DFT results

According to r2SCAN, Pd on Ti's site in rock-salt TiN (Fm-3m) (remark: not checked against measurements) has a lowest principal elastic dipole moment (positive sign: defect expands the lattice) of 8.4 eV, a middle principal value of the elastic dipole tensor P<sub>ij</sub> (positive = expands the crystal) of 8.4 eV and an elastic dipole tensor, max. principal value (> 0 for expansion) of 11.6 eV.

At the HISS level, substitutional platinum on the gallium site (Pt<sub>Ga</sub>) in cubic gallium monoarsenide (M<sub>tot</sub> = 2 μ_B at q = +1, M<sub>tot</sub> = 3 μ_B at q = 0) (remark: the spin is unsure; from an extrapolated curve; such barriers missed their lab check, and real ones can be far lower) shows a hole capture barrier E<sub>b</sub> (classical, CCD, initial charge state q = 0) of 0.02 eV.

At the PBE0-D3(BJ) level, the gas-phase reaction Al(CH3CH(CH2)CH3)2(EtCp) → Al(cyclo[C(CH2)CHCHCHCH])(CH3CH(CH2)CH3)2 + CH3 (remark: not checked against measurements) shows a molar reaction enthalpy at 298 K of 308.0 kJ/mol and a reaction entropy at 298 K and 1 bar of 170 J/(mol K).

According to LDA on r²SCAN geometries, slip by 1/3[-12-10] on (10-10) in AlN (P63mc) (between atomic planes 1.79 Å apart, with 10×10²⁰ free holes per cm³) (remark: not checked against measurements) has an unstable SFE with out-of-plane relaxation only of 2516 mJ/m².